CsLiFe2I8 (space group P-3) by r²SCAN+U+rVV10 => formation energy per atom -0.72 eV atom⁻¹
AlSiW (space group Fdd2, No. 43) by r²SCAN => formation energy per atom -0.23 eV atom⁻¹
Ca3Ge3Ni2 (space group Cmcm, No. 63) by r²SCAN => formation energy per atom -0.59 eV atom⁻¹
AsBaCaCl (space group R3m, No. 160) by r²SCAN+rVV10 => formation energy per atom -1.96 eV atom⁻¹
Au3La4Pt (space group Pmm2, No. 25) by r²SCAN => formation energy per atom -0.99 eV atom⁻¹
C7H12INO (space group P-1, No. 2) by r²SCAN+rVV10 => formation energy per atom -0.22 eV atom⁻¹
AsLa6S5 (space group C2/m, No. 12) by r²SCAN+rVV10 => formation energy per atom -2.37 eV atom⁻¹
AuSb (space group Cm, No. 8) by r²SCAN => formation energy per atom -0.01 eV atom⁻¹